DFT results

We ran LDA on r²SCAN+rVV10 geometries on a vacuum-separated Hf0.5Zr0.5O2 (101) slab containing 6 cation planes and constructed from the tetragonal structure (space group P42/nmc) (indexed on a 3.6 × 3.6 × 5.2 Å cell, Hf and Zr in alternate planes, bare, doped with 1 Si for Hf per 45 Å² cell, dopants in the outermost cation layer) (remark: the same calculation in r2SCAN+rVV10 missed its lab check; the doped film is only metastable) and found that its segregation energy from the film's middle (negative if favorable) is 0.047 eV per Si.